First-principles data

D022 NbPd3 in I4/mmm, Mg_{Pd} defect (site 2 of 2), 1 of 27 replaced by DFT-HSE06 → energy of substitution 0.67 eV